Calculated properties

[PBEsol] monoclinic SrZn2Sn2(100) surface (P2_1/m, no. 11), 4.7 Å thick film: surface energy γ = 0.68 J m⁻²
[r²SCAN-L] tetragonal Hf3Si2 (P4/mbm, no. 127), Pb_Si, 1 in every 12 substituted: density of states N(E) averaged over approximately E_F ± 0.4 eV = 0.647 states/eV per atom
[r2SCAN] rhombohedral Ba3SrAs (R-3m, no. 166): density of states N(E) averaged over approximately E_F ± 0.4 eV = 1.025 states/eV per atom
[HISS] Ta2TiSiC4 (P3m1), (11-20) surface, 8.2 Å film: WF = 3.97 eV
[r²SCAN+SOC] tetragonal AuCu2Zn (P4/mmm, no. 123), In_Zn, 1 in every 8 substituted: energy of substitution = 0.42 eV
[HSE12s] monoclinic Sc6BiSe3(100) surface (P2_1/m, no. 11), 10.0 Å thick film: calculated E_gap = 0.00 eV
[r2SCAN] monoclinic WMo3P6SbAs (Cm, no. 8): formation energy from the elements = -0.37 eV per atom
[r²SCAN+D3(BJ)] monoclinic HfTiPt2Se8 (C2, no. 5), Hf_Pt^× (site 2 of 2), 36-site supercell: average displacement of first-nearest-neighbor atoms away from the defect site = 0.124 Å, greatest distance moved by any host atom = 0.286 Å